DFT results

Within r2SCAN, FeSeS (Pmn21) is found to have an elastic stiffness C11 of 272 GPa, an elastic stiffness C12 of 40.2 GPa, an elastic stiffness C13 of 89.5 GPa, an elastic stiffness C22 of 351 GPa, an elastic stiffness C23 of 40.7 GPa and an elastic stiffness C33 of 278 GPa. barium gold antimonide (Ba3Au4Sb4) (Immm, #71) was studied in r²SCAN+rVV10, where its reflectivity at 450 nm equals 39 %, its reflectivity at 550 nm equals 41 %, its reflectivity at 633 nm equals 42 % and its reflectivity at 650 nm equals 43 %. Within r2SCAN, the V-Mo-Ni compound VMoNi2 (P4/mmm, #123) is found to have a reflectivity at 450 nm of 59 %, a reflectivity at 550 nm of 60 %, a reflectivity at 633 nm of 61 % and a reflectivity at 650 nm of 61 %. Within r²SCAN+rVV10, SnAg2GeBr6 (R3, #146) is found to have an enthalpy of formation of -0.56 eV/atom.